P at the Σ11 (113)[1-10] STGB in bcc Mo, most stable site, one solute atom per 0.99 nm²; r2SCAN; minimum P-Mo distance from the solute 2.43 Å; q_Bader of the P solute -1.17 e; volume of the Voronoi polyhedron around the P solute 13.8 Å^3